HSE06 predicts that a Ge dangling bond with two Ge and one Si back-bond near the SiO₂/Si₀.₂₅Ge₀.₇₅(001) interface, the Si₀.₂₅Ge₀.₇₅ relaxed (0.5 Å into the Si0.25Ge0.75 from interface 2, total charge 0, reaction: Ge• + HCl → Ge-Cl + H) (remark: one path at one site in one model; a route with other bond changes is lower; not checked against measurements) has an ETS relative to neutral DB + HCl(g) of 1.41 eV.

r2SCAN predicts that a C3≡Si• dangling bond near the Al₂O₃/4H-SiC(0001) interface (0.8 Å into the 4H-SiC from interface 1, the Si face, (0001), of 4H-SiC against Al2O3, total charge 0, reaction: Si• + HCl → Si-Cl + H) (remark: one path at one site in one model; a doubtful saddle; no saddle lies above both ends; not checked against measurements) has an ETS relative to neutral DB + HCl(g) of 0.96 eV.